First-principles data

Calculations on a regular Si-O bond near the interface of SiO2 on Si0.5Ge0.5(001) strained to Si (0.8 Å into the amorphous SiO2 from interface 1, total charge 0, reaction: among the atoms of Si-O + H2O, a step that breaks O-H and forms Si-O, Si-O and O-H) with hybrid DFT (HSE06) (remark: one path at one site in one model; not checked against measurements) yield an EIS relative to neutral site + H2O(g) of -0.06 eV and an energy change from the isolated neutral site and gaseous H2O to the final state of 1.27 eV.